Calculated properties

We ran r2SCAN on a neutral S interstitial in CdZn5S5Se in Cm (36-atom cell, from the pure elements) and found that its defect formation energy is 1.79 eV.